(101) surface of α-cristobalite SiO2 with 4.9 Q³ silanols per nm², reaction O-Zr(NEtMe)3* + N2H4 → O-Zr(NEtMe)2(NHNH2)* + HNEtMe (co-reactant's ligand exchange; following O-H* + Zr(NEtMe)4 → O-Zr(NEtMe)3* + HNEtMe; the grafted Zr is bonded to one O and one OH of the surface), periodic cell with a 1.63 nm² cross section | rev-vdW-DF2//r²SCAN+rVV10 (remark: r2SCAN+rVV10 missed its lab check on barriers; a barrierless path may exist; a higher saddle may lie on the way; a lower path may exist; other bonds change too) | reverse barrier from the adsorbed products: 1.18 eV